Computed values

Task: estimate the PBEsol result for strontium calcium cobalt sulfide (Sr2CaCoS6) (space group P21/c) (remark: without LO-TO splitting).
Answer: highest optical phonon frequency at Γ 390 cm⁻¹

Q: What does PET-OMat-S (machine-learned potential) give for V2Al intermetallic (space group Fmmm)?
A: The VRH shear modulus G is 45.19 GPa, the E_VRH is 123.2 GPa, the E − E(I4/mmm) is 50.44 meV/atom, the Poisson's ratio (Hill) is 0.364, the isotropic aggregate VP is 6.450 km/s and the polycrystalline shear wave velocity is 2.984 km/s.

Task: estimate the LDA result for chlorine (space group Pbca) (at 2 GPa).
Answer: calculated electronic band gap 0.73 eV

Task: estimate the HSE06 result for CaScS2 (space group R-3m).
Answer: c13 52.63 GPa, c33 144.5 GPa, c44 70.38 GPa, Poisson's ratio (Hill) 0.219, isotropic aggregate VP 7.108 km/s and polycrystalline shear wave velocity 4.264 km/s

Task: estimate the HSE06 result for MgCu2SiSSe3 (space group Cm).
Answer: effective mass of electrons 0.20 m_0

Task: estimate the PBEsol result for ordered Cd0.5Zn0.5Te (space group Pna21) (-3.6% uniaxial strain along [001]).
Answer: cell volume per atom 30.1 A^3/atom

Task: estimate the HSE06 result for Zr2Pt2GaBi intermetallic (space group I-42d).
Answer: effective mass of electrons 0.73 m_0

Q: What does r²SCAN give for LaBiSc2O6 (space group Pmn21) (on the lattice of LaBiIn2O6) (remark: doubtful)?
A: The harmonic mean of the directional hole effective masses is 1.807 m_0.

Task: estimate the SCAN+rVV10 result for ordered HfSe0.75S0.25 (space group C2).
Answer: cell volume per atom 18.3 A^3/atom

Task: estimate the HSE06 result for barium calcium bismuth bromide (BaCaBiBr) (space group R-3m).
Answer: calculated lowest direct band-gap energy E_dir 2.463 eV

Q: What does LDA give for Rb2SiSb2 (space group Ibam) (+1% biaxial strain in the (010) plane, other dimensions held)?
A: The calculated lowest direct band-gap energy E_dir is 0.780 eV.

Q: What does PET-OMat-S (machine-learned potential) give for Mn2Co3Ga intermetallic (space group Cmmm)?
A: The lowest zone-center optical phonon frequency (negative if imaginary) is 111.7 cm⁻¹.

Task: estimate the r²SCAN result for Hf2PdO (space group Cmcm).
Answer: volumetric mass density 13.29 g/cm³, mean NN distance 2.365 angstrom, lattice constant a 3.241 angstrom, b lattice parameter 16.57 angstrom, unit-cell parameter c 4.460 angstrom and mean distance d_avg of the 6 nearest atoms from the O site 2.275 angstrom

Q: What does HSE06 give for Al2B6N5P3 (space group P3m1)?
A: The calculated electronic band gap is 1.02 eV.

Q: What does HSE06+D3(BJ) give for C12H12N2Te2 (space group P-1) (at 4 GPa) (remark: doubtful: the cell isn't fully relaxed)?
A: The calculated lowest direct band-gap energy E_dir is 1.842 eV and the harmonic mean of the directional hole effective masses is 0.805 m_0.

Task: estimate the PET-OMat-S (machine-learned potential) result for TaIr intermetallic (space group Pnma) (remark: without LO-TO splitting).
Answer: highest optical phonon frequency at Γ 190 cm⁻¹